Computed values

| formula | space group | case | method | remark | result |
|---|---|---|---|---|---|
| ordered ZnTe$_{0.5}$S$_{0.5}$ | Cm, monoclinic | - | DFT-HSE06 | - | theoretical least direct gap 2.11 eV |
| Sr3LaBi3 | C2 | - | phonons at Γ and the response to a field (r2SCAN+rVV10) | - | static permittivity, as AMSET was given it 23.9; polar phonon's effective energy 15 meV |
| GeBrCl | P3m1 | - | Meep, on r2SCAN with the gap of HSE06 | - | wire-grid extinction ratio at 193 nm 24.3 dB; wire-grid transmittance at 193 nm 29 % |
| Cs2Sb | Pnma | - | r2SCAN+rVV10 | - | theoretical least direct gap 0.69 eV |
| Ag$_2$BeSiO$_4$ | Pc, monoclinic | - | DFT-HSE06 | or more | least vertical distance from the electrons' band to the next, near its edge, in HSE06 3 eV |
| GaRhMo3O8 | Cc | - | r2SCAN+U | - | shear modulus 57 GPa; Young's modulus 148 GPa |
| iridium indium arsenide (IrInAs) | F$\bar{4}$3m, cubic | (1 1 1)-oriented surface | DFT-r2SCAN | - | surface energy 0.72 J/m² |
| calcium magnesium telluride (Ca$_2$MgTe$_3$) | P$\bar{3}$m1, trigonal | - | r2SCAN+rVV10 | - | volume 29.9 Å³ per atom |